DFT results

PdAg (P-6m2) / DFT-PBEsol / density of states within about 0.2 eV of the Fermi level 0.477 states/eV per atom / mean Fermi velocity 6.835 10⁵ m/s / Drude plasma energy (mean over directions) 6.462 eV / Drude plasma energy (in the basal plane) 6.713 eV / Drude plasma energy (along c) 5.926 eV / resistivity times mean free path, ρλ (mean over directions) 8.646 10⁻¹⁶ Ω m²
Ge$_2$Si (P$\bar{6}$2m) / DFT-r2SCAN / density of states within about 0.2 eV of the Fermi level 0.422 states/eV per atom
Zn$_2$LaCu (F$\bar{4}$3m) / rMGGAC / density of states within about 0.2 eV of the Fermi level 0.399 states/eV per atom / mean Fermi velocity 4.903 10⁵ m/s
Ca$_2$Zn$_2$Al (Immm) / DFT-PBEsol / density of states within about 0.2 eV of the Fermi level 0.475 states/eV per atom
InAlGe$_2$ (P4/mmm), lattice parameters set to InAlSn$_2$ values / DFT (LDA) / density of states within about 0.2 eV of the Fermi level 0.419 states/eV per atom / mean Fermi velocity 9.632 10⁵ m/s
Zr2SbP (P63/mmc) / DFT (LDA) / density of states within about 0.2 eV of the Fermi level 0.241 states/eV per atom
Sn$_7$Ge (Cm) / DFT-r2SCAN / density of states within about 0.2 eV of the Fermi level 0.049 states/eV per atom
YAlSi (P4/nmm) / DFT-r2SCAN / density of states within about 0.2 eV of the Fermi level 0.463 states/eV per atom / Drude plasma energy (mean over directions) 3.851 eV / Drude plasma energy (in the basal plane) 3.854 eV / Drude plasma energy (along c) 3.844 eV / resistivity times mean free path, ρλ (mean over directions) 16.56 10⁻¹⁶ Ω m² / resistivity times mean free path, ρλ (in the basal plane) 16.73 10⁻¹⁶ Ω m²
Ti$_2$GaC (R3m) / DFT (LDA) / density of states within about 0.2 eV of the Fermi level 0.338 states/eV per atom / mean Fermi velocity 4.321 10⁵ m/s
IrSnSe4 (C2/m), -1.6% biaxial strain in the (100) plane / HSE06+D3(BJ) / density of states within about 0.2 eV of the Fermi level 0.412 states/eV per atom / energy relative to the unstrained cell 6.329 meV/atom / mean in-plane stress, positive in tension -2.930 GPa
CaCu$_4$In (F$\bar{4}$3m), +1.5% strain applied along the [001] axis / LDA (VWN) / density of states within about 0.2 eV of the Fermi level 0.474 states/eV per atom
InGaB$_2$P$_4$ (Amm2) / WC / density of states within about 0.2 eV of the Fermi level 0.018 states/eV per atom